Calculated properties

| compound | space group | theory | result |
|---|---|---|---|
| C<sub>5</sub>H<sub>10</sub>N<sub>2</sub>S<sub>5</sub> | P-1, #2 | r²SCAN+rVV10 | number of electrons in occupied 2p states per C atom 2.7; carbon 2p band centre (filled states only, valence band top at zero) -5.44 eV; number of electrons in occupied 1s states per H atom 0.6; hydrogen 1s band centre (filled states only, valence band top at zero) -5.82 eV; number of electrons in occupied 2p states per N atom 3.4; nitrogen 2p band centre (filled states only, valence band top at zero) -5.79 eV |
| C40 TiSi2 | P6222 | r2SCAN meta-GGA | number of electrons in occupied 3d states per Ti atom 3.2; titanium 3d band centre (filled states only, Fermi level at zero) -1.75 eV; number of electrons in occupied 3p states per Si atom 2.8; silicon 3p band centre (filled states only, Fermi level at zero) -3.79 eV |
| HfVAt<sub>6</sub> | P-31m, #162 | r²SCAN+rVV10 | number of electrons in occupied 5d states per Hf atom 2.7; hafnium 5d band centre (filled states only, valence band top at zero) -2.86 eV; number of electrons in occupied 3d states per V atom 3.8; vanadium 3d band centre (filled states only, valence band top at zero) -0.82 eV; number of electrons in occupied 6p states per At atom 5.2; astatine 6p band centre (filled states only, valence band top at zero) -2.29 eV |
| Rb<sub>2</sub>MnSnBr<sub>6</sub> | Fm-3m, #225 | r²SCAN+U+rVV10 | number of electrons in occupied 4p states per Rb atom 6.0; rubidium 4p band centre (filled states only, valence band top at zero) -10.88 eV; number of electrons in occupied 3d states per Mn atom 5.2; manganese 3d band centre (filled states only, valence band top at zero) -3.99 eV; number of electrons in occupied 5s states per Sn atom 1.9; tin 5s band centre (filled states only, valence band top at zero) -5.20 eV |
| LaCe2CuN4 | Cmcm | r2SCAN meta-GGA | number of electrons in occupied 5d states per La atom 1.4; lanthanum 5d band centre (filled states only, valence band top at zero) -2.09 eV; number of electrons in occupied 4f states per La atom 0.2; lanthanum 4f band centre (filled states only, valence band top at zero) -1.34 eV; number of electrons in occupied 5d states per Ce atom 1.8; cerium 5d band centre (filled states only, valence band top at zero) -2.34 eV |
| Rb3CaCe2S6 | C2/m | r²SCAN+rVV10 | number of electrons in occupied 4p states per Rb atom 6.0; rubidium 4p band centre (filled states only, Fermi level at zero) -11.13 eV; number of electrons in occupied 5d states per Ce atom 2.0; number of electrons in occupied 4f states per Ce atom 1.1; cerium 4f band centre (filled states only, Fermi level at zero) -0.90 eV; number of electrons in occupied 3p states per S atom 4.9 |
| indium(III) molybdate | Pbcn, #60 | r2SCAN meta-GGA | number of electrons in occupied 2p states per O atom 4.8; oxygen 2p band centre (filled states only, valence band top at zero) -1.65 eV |
| NiV<sub>2</sub>S<sub>4</sub> | Fd-3m, #227 | r2SCAN meta-GGA | number of electrons in occupied 3d states per Ni atom 8.6; nickel 3d band centre (filled states only, Fermi level at zero) -2.08 eV; number of electrons in occupied 3d states per V atom 3.7; vanadium 3d band centre (filled states only, Fermi level at zero) -2.32 eV; number of electrons in occupied 3p states per S atom 4.7; sulfur 3p band centre (filled states only, Fermi level at zero) -3.96 eV |
| HfMoAl | Amm2 | r2SCAN meta-GGA | number of electrons in occupied 5d states per Hf atom 2.9; hafnium 5d band centre (filled states only, Fermi level at zero) -1.85 eV; number of electrons in occupied 4d states per Mo atom 5.4; molybdenum 4d band centre (filled states only, Fermi level at zero) -2.24 eV; number of electrons in occupied 3p states per Al atom 2.3; aluminum 3p band centre (filled states only, Fermi level at zero) -3.22 eV |
| Hf<sub>4</sub>NbGa<sub>3</sub> | I4/mcm, #140 | r2SCAN meta-GGA | number of electrons in occupied 4p states per Ga atom 2.5; gallium 4p band centre (filled states only, Fermi level at zero) -2.47 eV |
| Ag<sub>5</sub>AuSn<sub>2</sub> | Pbam, #55 | r2SCAN meta-GGA | number of electrons in occupied 5p states per Sn atom 3.1; tin 5p band centre (filled states only, Fermi level at zero) -3.48 eV |
| La<sub>2</sub>ScGaO<sub>6</sub> | P2<sub>1</sub>/c, #14 | r2SCAN meta-GGA | number of electrons in occupied 4s states per Ga atom 0.5; gallium 4s band centre (filled states only, valence band top at zero) -5.41 eV; number of electrons in occupied 4p states per Ga atom 0.7; gallium 4p band centre (filled states only, valence band top at zero) -3.33 eV; number of electrons in occupied 2p states per O atom 4.9; oxygen 2p band centre (filled states only, valence band top at zero) -1.71 eV |
| MgSnP | C2/m | r²SCAN+rVV10 | number of electrons in occupied 5s states per Sn atom 1.3; tin 5s band centre (filled states only, Fermi level at zero) -8.46 eV; number of electrons in occupied 5p states per Sn atom 2.6; number of electrons in occupied 3p states per P atom 4.6; phosphorus 3p band centre (filled states only, Fermi level at zero) -2.99 eV |
| Na<sub>2</sub>CaPuCl<sub>8</sub> | P2/m, #10 | r²SCAN+U | number of electrons in occupied 6d states per Pu atom 2.2; number of electrons in occupied 5f states per Pu atom 4.8; plutonium 5f band centre (filled states only, valence band top at zero) -2.07 eV; number of electrons in occupied 3p states per Cl atom 5.5; chlorine 3p band centre (filled states only, valence band top at zero) -1.55 eV |
| LaSc2Ge4 | Immm | r2SCAN meta-GGA | number of electrons in occupied 4s states per Ge atom 1.4; germanium 4s band centre (filled states only, Fermi level at zero) -8.71 eV; number of electrons in occupied 4p states per Ge atom 2.9; germanium 4p band centre (filled states only, Fermi level at zero) -2.92 eV |
| Cs<sub>2</sub>RbCrCl<sub>6</sub> | Fm-3m, #225 | r²SCAN+U+rVV10 | number of electrons in occupied 5p states per Cs atom 6.0; cesium 5p band centre (filled states only, valence band top at zero) -6.19 eV; number of electrons in occupied 4p states per Rb atom 6.0; rubidium 4p band centre (filled states only, valence band top at zero) -8.58 eV; number of electrons in occupied 3d states per Cr atom 4.4; chromium 3d band centre (filled states only, valence band top at zero) -1.67 eV |